Simulation summary

compound & space group & case & functional & remark & E_vac − E_CBM [eV] \\
\hline
TlGeSbBr₆(112̄0) surface & P312, #149 & 14.3 Å film & N12 & - & 3.6 \\
Ca₃N₂ (calcium nitride) & P3̄m1, #164 & (112̄0) surface plane, 5.8 Å film & r²SCAN+rVV10 & - & 2.3 \\
ordered CdS₀.₇₅Te₀.₂₅(112̄0) surface & R3m, #160 & 8.5 Å film & HISS+SOC & - & 3.8 \\
SnGe3 & R3m & (11-20) surface, 6.3 Å film, hydrogen-capped & LDA & - & 3.6 \\
CdO (cadmium(II) oxide) & I4/m, #87 & (100) surface plane, 9.0 Å film & HISS & - & 3.9 \\
Hf₂PtSe₄Te₂ & - & Te_Se (q = 0) (site 2 of 4) in a sheet, 27-atom cell & mTASK & doubtful & 4.2 \\
francium iridium fluoride (Fr₃IrF₆) & Fm3̄m, #225 & (110) surface plane, 10.2 Å film & HSE12s & - & 1.8 \\
MnNi2S6 & C2/m & sheet, 2 layers & HSE06 & - & 5.4 \\
Sr₂FeNbO₆ (strontium iron niobate) & P2₁/c, #14 & (010) surface plane, 11.1 Å film & r2SCAN & not the ground state & 4.2 \\
PbSnSSe(010) surface & P2₁/m, #11 & 4.2 Å film & TPSS & - & 3.2 \\
ordered InP₀.₂As₀.₂Sb₀.₆(010) surface & Imm2, #44 & 8.9 Å film & LDA & - & 4.3 \\
kermesite (antimony oxysulfide) & - & two-dimensional crystal, 1 layer & r2SCAN & - & 3.3 \\
BaSrSbI & R3m & (11-20) surface, 7.3 Å film & MS1 & - & 2.3 \\
cesium gold germanide (Cs₃AuGe₄) & Pmmn, #59 & (001) surface plane, 12.2 Å film & r²SCAN+D3(BJ)-ATM & - & 2.3 \\
ordered ZrS₀.₅Se₁.₅ & Pmn2₁, #31 & two-dimensional crystal, 1 layer & rVV10 & - & 5.3 \\
Lu₂Si₂O₇ (lutetium pyrosilicate) & P2₁/c, #14 & (010) surface plane, 5.3 Å film & HSE06 & - & 2.3 \\
ordered Hg₀.₄Zn₀.₆S₀.₄Te₀.₆(010) surface & Imm2, #44 & 8.5 Å film & MS0 & - & 4.1 \\
MgTiO₃ (magnesium metatitanate) & P1̄, #2 & (100) surface plane, 10.0 Å film & PBEsol & - & 2.1 \\
In₂Al₂NP₃(112̄0) surface & P3m1, #156 & 7.7 Å film & HSE06 & - & 3.9 \\
potassium silver gold sulfide (K₂AgAuS₂) & C2/m, #12 & (010) surface plane, 12.6 Å film & TM & - & 2.5 \\
strontium zinc antimonide (Sr₂ZnSb₂) & Cmc2₁, #36 & (100) surface plane, 9.2 Å film & TASK & - & 1.7 \\
ordered Hf₀.₅Zr₀.₅SnS₄ & - & (100) surface slab, about 12 Å thick & TASK & - & 5.3 \\
NaAsS2 & C2/c & (001) surface, 8.2 Å film & rSCAN & - & 3.9 \\
Sb₂Te₅ & C2/m, #12 & two-dimensional crystal, 2 layers & MS-PBEl & - & 4.3 \\